Calculated properties

When UTe15O48 (11-23) (No. 148) is calculated with r²SCAN (remark: may be polar), the surface formation energy is 1.4 J m-2.
We ran r²SCAN, with faces that a learned potential relaxed and DFT didn't on KTb3Cu8Si8 (P4/mmm) and found that its nanoparticle formation energy ΔE_f at a size of 5 nm, using slab models relaxed only with a machine-learned interatomic potential is -0.283 eV atom⁻¹.
We ran r²SCAN on PrCo2B2 (No. 139) and found that its atomic volume is 13 Å3/atom.
When Si16O31 (No. 5) is calculated with r²SCAN+rVV10, the density is 2.29 g cm⁻³, the energy above the convex hull of competing phases is 54 meV/atom and the energy of cohesion is 6.49 eV atom⁻¹.